According to linear response in r2SCAN, hexagonal TmTa3B8 (space group #191) has an electron-phonon coupling λ of 0.43.

At the linear response in r2SCAN level, ErGa3 (space group Pm-3m) shows an electron-phonon coupling λ of 0.68.